DFT results

r2SCAN0 gives Ca7MgC16 (Fmmm) (remark: doubtful: it includes the strain energy of another functional's geometry) a mixing energy relative to MgC₂ and CaC₂ in the P42/mnm structure of 7.345 meV atom⁻¹.

DFT (PBEsol) predicts that C₁₆Ca₃Mg₅ (Fmmm, No. 69) (remark: doubtful: the cell and its end members may not have kept one structure) has a mixing energy relative to MgC₂ and CaC₂ in the P42/mnm structure of 14.70 meV atom⁻¹.